DFT results

| Compound | System | Method | Remark | Migration energy for long-range transport measured from the global-minimum site, charge state +1 [eV] |
|---|---|---|---|---|
| H at an interstitial site in amorphous In-W oxide (In:W = 5:1 at. ratio) | structure 1, 165 atoms per cell | HSE06 | a learned potential made the glass; the activation energy is too high, to judge by measurements on In-Ga-Zn oxides | 1.38 |
| interstitial H in amorphous In-Si oxide (In:Si = 5:1) | 155-atom sample no. 1 | HSE06 (relaxed in HSE06) | a learned potential made the glass; the activation energy is too high, to judge by measurements on In-Ga-Zn oxides | 1.18 |
| H_i in a-In-Al-Zn-O (In:Al:Zn = 3:1:2) | mean over samples | HSE06 (relaxed in HSE06) | a learned potential made the glass; the activation energy is too high, to judge by measurements on In-Ga-Zn oxides | 1.37 |